| Formula | Space group | Case | Functional | Remark | Result |
|---|---|---|---|---|---|
| clean (111) surface of platinum | - | Cl atom (bonded to Mo, and to Pt of the surface; Cl-Mo 2.37 Å, Cl-surface Pt 2.53 Å) of intact adsorbed MoO2Cl2, coverage 0.94 × 10¹⁴ cm⁻² | RPBE ΔSCF on r2SCAN+rVV10 geometries | its lab check passed, but had no case like this; partly dissociated, with a bond stretched by over 18% | core-level Cl 2p3/2 binding energy (from the Fermi level, calibrated to one measured line) 198.21 eV |
| tetragonal rutile SnO$_{2}$ | - | Cu dopant on a Sn site (Cu$_{\mathrm{Sn}}$), charge 0, spin 3/2, about C2v symmetry, nucleus: Sn with 6 O at 2.05 to 2.08 Å, 3.69 Å from the atom with the most spin, mean of 4 alike | HSE06 | the ground state is unsure | net spin on the atom (in its Voronoi cell) 0.001 electrons; net s spin on the atom (in its PAW sphere) -0.001 electrons; net p spin on the atom (in its PAW sphere) 0.001 electrons; net d spin on the atom (in its PAW sphere) 0.003 electrons; net f spin on the atom (in its PAW sphere) 0.001 electrons |
| MoN(0001)/w-Al$_{0.86}$B$_{0.14}$N(0001)/MoN(0001) junction in short circuit with Mo termination of both electrodes | - | 8 cation planes thick, ordered alloy with zigzag chains of the rarer cation, NiAs-type MoN strained to fit the film, single domain, at the interface that the polarization points away from | r2SCAN+rVV10 | not checked against measurements; the electrode is strained by up to 6.4%; an interface reacted | distance from the film's outermost cations to the electrode's first plane 2.65 Å; buckling of the electrode's first plane 0.09 Å; Bader charge of the nearer half of the electrode 4.26 e/nm²; mean Bader charge of the film's outermost N -2.15 e; greatest height of the film's N beyond its outermost cations 1.03 Å |
| gaseous P(OH)(OiPr)2⁻ | - | doublet, in loosely held pieces, anion of: hydroxydiisopropoxyphosphine | ωB97X-D3(BJ) | - | shortest P-O distance 1.536 Å |
| α-quartz GeO$_{2}$ | - | P dopant on a Ge site neighboring an Al dopant on a Ge site (P$_{\mathrm{Ge}}$–Al$_{\mathrm{Ge}}$), charge 0, C1 symmetry, atom: the defect's Al, with 4 O as neighbours | r2SCAN | - | single-atom (Einstein) wavenumber (stiffest axis, with all other atoms held) 583 cm-1; single-atom (Einstein) wavenumber (middle axis, with all other atoms held) 544 cm-1; single-atom (Einstein) wavenumber (softest axis, with all other atoms held) 464 cm-1 |
| β-Ga$_{2}$O$_{3}$ | C2/m | Li dopant on a Ga site (Li$_{\mathrm{Ga}}$), charge -1, spin 1/2, on the Ga site with 4 O at a mean 1.84 Å, about Cs symmetry, nucleus: Ga with 4 O at 1.83 to 1.86 Å, 4.27 Å from the atom with the most spin | DD-PBE0 on HSE06 geometries | the isotropic part lacks core polarization | isotropic ⁶⁹Ga hyperfine coupling a -3.57 MHz; axial ⁶⁹Ga hyperfine coupling b (A∥ = a + 2b) 0.23 MHz |
| 4H-SiC | - | Mg dopant on a Si site neighboring a B dopant on a C site (Mg$_{\mathrm{Si}}$–B$_{\mathrm{C}}$), C k site and Si k site, total magnetization 0 μB at defect charge -1 and 1 μB at -2, relaxed to a metastable local minimum at charge -1 | r2SCAN | such values missed their lab check | relaxation energy (charge -1, from the geometry of charge -2) 0.34 eV; Huang Rhys factor (charge -1, from the geometry of charge -2) 4.8; effective phonon energy (charge -1, along the -1/-2 configuration coordinate) 61 meV; relaxation energy (charge -2, from the geometry of charge -1) 0.38 eV; Huang Rhys factor (charge -2, from the geometry of charge -1) 5.1; effective phonon energy (charge -2, along the -1/-2 configuration coordinate) 67 meV |
| Si2H6 adsorbed on Rh(111) precovered with 1.3 hfac per nm² | - | 1.57 nm² cell, hfac: hexafluoroacetylacetonate | optB88-vdW//rev-vdW-DF2 | the same calculation in rev-vdW-DF2 missed its lab check on clean surfaces; it may split as it lands | adsorption energy (negative if bound) -0.32 eV |
| diamond (C) | - | monovacancy neighboring Si at a substitutional site (V$_{\mathrm{C}}$–Si$_{\mathrm{C}}$), spin-polarized, total moment 2 μB at charge state 0 and 1 μB at charge state -1 | HSE06 | such values missed their lab check | relaxation energy (charge 0, from the geometry of charge -1) 0.09 eV; Huang Rhys factor (charge 0, from the geometry of charge -1) 1.7; effective phonon energy (charge 0, along the 0/-1 configuration coordinate) 52 meV; relaxation energy (charge -1, from the geometry of charge 0) 0.14 eV; Huang Rhys factor (charge -1, from the geometry of charge 0) 2.1; effective phonon energy (charge -1, along the 0/-1 configuration coordinate) 66 meV |
| w-AlN | - | Hg dopant on an Al site (Hg$_{\mathrm{Al}}$), charge +1, spin 1, about Cs symmetry, nucleus: Al with 4 N at 1.87 to 1.90 Å, 3.84 Å from the atom with the most spin, mean of 2 alike | HSE06 | the isotropic part lacks core polarization | isotropic ²⁷Al hyperfine coupling a -3.67 MHz; axial ²⁷Al hyperfine coupling b (A∥ = a + 2b) 0.51 MHz |
| Cu on the Mo site at the (103)[010] symmetric tilt grain boundary in C11b MoSi$_{2}$ | - | solute coverage of one atom per 0.99 nm² | PBEsol | not checked against measurements | Rice-Wang change in the work of separation per solute atom (negative if embrittling) (solute at its most stable site on either fracture surface) -2.21 eV |
| polar orthorhombic (Pca21) ZrO2 with uncompensated vacancies on 3.12% of the O sites | - | (001) film at -2% biaxial strain, Zr32O62 cell, uniform polarization reversal with the polar and spacer layers swapping roles | PBEsol | not checked against measurements; an electronic state is unsure | energy of the reversed state relative to the start, with the dopants left in place 8.5 meV per formula unit; spontaneous polarization (half the charge switched along c) 61.8 μC/cm² |
| hydroxylated monoclinic ZrO2(001), with 7.5 bridging OH per nm² | - | band of the Hf-Cl stretch of Cl bonded to Hf (2 modes per cell) at the reacting site after the step O-H* + HfCl4 → O-HfCl3* + HCl, 1.1 nm² cell | r2SCAN+rVV10 | not checked against measurements; the product may have lower forms; less sure, as it couples to atoms that were held | infrared intensity (per cell, field normal to the surface) 22 km/mol |
| isolated nickel adatom supported on monolayer hexagonal BN | - | - | r2SCAN+rVV10 | this method missed its lab check on metal adatoms | adsorption energy from the free atom (negative if bound) -0.656 eV |
| diamond cubic Si | Fd-3m | Sn at a substitutional site neighboring Pt at a substitutional site (Sn$_{\mathrm{Si}}$–Pt$_{\mathrm{Si}}$), charge -1, spin 1/2, about C1 symmetry, nucleus: Sn with 3 Si at 2.55 to 2.56 Å and 1 Pt at 2.56 Å, part of the defect, 2.56 Å from the atom with the most spin | r2SCAN on HSE06 geometries | sensitive to the k-mesh | net spin on the atom (in its Voronoi cell) 0.006 electrons |
| cubic In$_{2}$O$_{3}$ | - | Zn dopant on an In site neighboring a Si dopant on an In site (Zn$_{\mathrm{In}}$–Si$_{\mathrm{In}}$), charge 0, C1 symmetry, further mode above the host's phonon bands: the highest of 2, largest on an O with 3 In as neighbours | r2SCAN | the structure may be metastable in r2SCAN | harmonic wavenumber 682 cm-1 |
| gaseous Pt(CH3CH2O)(CH3)3 | - | - | ωB97X-D3(BJ) | - | dipole moment 1.89 D |
| the reaction MoCp2Cl2* → MoCp2Cl* + Cl* on Mo(110) precovered with 9.1 NH per nm² | - | 1.75 nm² cell | RPBE//rev-vdW-DF2 | the layer rearranges into a higher form than its reference, and a lower one may exist; an adsorbed state may be short-lived; the layer has a lower arrangement that the search missed; the reactant is unbound in this method, so this means little | activation barrier from the adsorbed reactant 0.09 eV |
| bare Si$_{0.5}$Ge$_{0.5}$(100) in the p(2×2) buckled-dimer reconstruction | - | surface Si atom (bonded to 3 Ge, and to C of the adsorbate; 0.4 Å below the adsorbate-free surface's top heavy atom) beside reacted ZnEt2 (split into C2H5Zn (on Ge) and C2H5 (on Si)), coverage 0.82 × 10¹⁴ cm⁻² | PBEsol ΔSCF on r2SCAN+rVV10 geometries | its lab check passed, but had no case like this; one random arrangement of the alloy; other products may be lower | core-level Si 2p3/2 binding energy (from the vacuum level of the adsorbate-free surface, calibrated to one measured line) 104.36 eV; core-level Si 2p3/2 binding-energy shift (relative to the substrate's own line) 0.07 eV |
| CF adsorbate on Ir(100) | - | - | rev-vdW-DF2 | - | net Bader charge on the adsorbate -0.45 e; work function change on adsorption (one adsorbate per 1.19 nm²) 0.08 eV; highest harmonic wavenumber of the adsorbate 1030 cm-1 |
| gas-phase dissociative ionization e⁻ + IrCp(NCMe) → IrCp⁺ + MeCN + 2 e⁻ | - | NCMe: acetonitrile | PBE0-D3(BJ)//ωB97X-D3(BJ) | not checked against measurements | thermochemical threshold energy at 0 K 9.59 eV |
| the reaction AlH2(Cp)* → AlH(Cp)* + H* on Al/Cu-terminated θ-CuAl2(101) | - | - | harmonic transition-state theory on optB88-vdW//rev-vdW-DF2 | the same calculation in rev-vdW-DF2 missed its lab check on barriers; an earlier saddle may be higher | log10 of the forward rate constant in s⁻¹ (200 °C) 10.6; log10 of the forward rate constant in s⁻¹ (300 °C) 10.8; log10 of the forward rate constant in s⁻¹ (400 °C) 11.0; log10 of the backward rate constant in s⁻¹ (300 °C, per site at unit coverages) 9.0; log10 of the reaction probability per collision from the gas (300 °C) 0.0 |
| amorphous InGaZnO$_{4}$ with 6.9 OH/nm² | - | band of the bend of OH bonded to Ga and In (one mode per cell) at the reacting site before the step O-HfCl3* + H2O → O-HfCl2(OH)* + HCl (earlier: HfCl4 binds at O-H and loses Cl as HCl), A$_{cell}$ = 1.2 nm² | rev-vdW-DF2 | such values missed their lab check in r2SCAN+rVV10; one small patch, and a learned potential made the glass; other bonds also changed, which the equation doesn't show | harmonic wavenumber 921 cm-1 |
| cubic W | Im-3m | Ni randomly substituted for W, 3.0 defects per 100 lattice sites | PBEsol | - | density of states at the Fermi level 0.51 states/(eV atom) |